Computed values

1. Ni solute at the Σ17(410)[001] STGB in fcc Cu, substituting for Cu, 1.26 solute atoms per nm²: r2SCAN + Landauer transport (remark: this method missed its lab check on pure metals' clean boundaries; the solute hardly binds there; the solute's site lies off the boundary plane; may not be converged) excess specific resistance relative to the clean boundary 0.019 fΩ m², RA product 0.148 fΩ m², mean electron reflectivity 14.4 %, ballistic Landauer conductance per unit area 0.9722 ×10¹⁵ S/m²